Simulation summary

At the r²SCAN+SOC level, the (11-20) CdHgS2 surface (R3m) (film thickness 8.4 Å) (remark: doubtful: it includes the strain energy of another functional's geometry) shows a surface energy σ of 0.3 J/m².
At the PBE level, the (110) surface of Heusler Ni2MnSn (Fm-3m) (4.2 Å film) shows an E_vac − E_F of 4.2 eV.
According to PBEsol, a neutral Sb vacancy in Na3SbO3 (I-43m) (28-atom cell) has an average outward breathing displacement of the defect's nearest neighbours of 0.270 Å and a maximum displacement of a host atom from its unrelaxed position of 0.271 Å.
According to LDA, the (11-20) RuCuAl4 surface (R-3m) (film thickness 6.1 Å) has a ⟨d_NN⟩ of 2.442 Å, a film thickness (nucleus to nucleus) of 4.207 Å and a separation of the closest pair of atoms of 2.424 Å.